Computed values

TiMo3 (space group No. 71)
functional: DFT-r2SCAN
ħω_p (intraband, unscreened): 6.17 eV
unscreened plasma energy (minimum over polarisation directions): 5.46 eV
lowest volume plasmon energy E_p: 11.15 eV
Q_LSP (−ε′/ε″) at 633 nm: 0.11
percentage of solar radiation absorbed by an opaque slab: 33 %
visible transmittance T_vis at a film thickness of 10 nm: 14 %